| crystal | system | theory | result |
|---|---|---|---|
| (111)A-oriented GaAs with a clean 2×2 surface | neutral Te atom on As's site, surface cell area 1.66 nm² | r2SCAN+rVV10 | Bader charge of the Te atom (in the second atomic layer (a fourfold site)) -0.58 e; Bader charge of the Te atom (in the second atomic layer (a threefold site)) -0.42 e; q(Te), Bader, 4th atomic layer -0.59 e; net Bader charge on the Te atom in the sixth atomic layer -0.56 e |
| clean (110) face of AlAs | neutral Te atom on As's site, surface cell area 1.36 nm² | r2SCAN+rVV10 | top-layer Te Bader charge -1.41 e; Bader charge of Te in the second atomic layer -1.51 e; third-layer Te Bader charge -1.50 e; q(Te), Bader, 4th atomic layer -1.49 e; net Bader charge on the Te atom in the sixth atomic layer -1.50 e |